{"formula": "cubic AlP (111)B/hexagonal ZnS (0001)A heterointerface, lattice match 2", "xc": "r²SCAN+rVV10 with HSE06 band edges", "valence offset (film less substrate) [eV]": 0.234, "conduction offset (film less substrate) [eV]": -0.942}
{"formula": "Fm-3m Ar(100) on C2/m Al2O3(100)", "xc": "r²SCAN+rVV10 with HSE06 band edges", "valence offset (film less substrate) [eV]": -3.06, "conduction offset (film less substrate) [eV]": 0.715}